Calculated properties

crystal & system & theory & remark & quadrupole coupling C_Q of ¹⁷O [MHz] \\
\hline
low-density a-InGaZnO$_4$ model with ρ = 4.75 g·cm⁻³ & O atom (bonded to 2 In, 1 Ga and 1 Zn at 1.81 to 2.41 Å), defect-free, quenched sample 8 & HSE06 on r2SCAN geometries & such values missed their lab check; a learned potential made the glass & -3.58 \\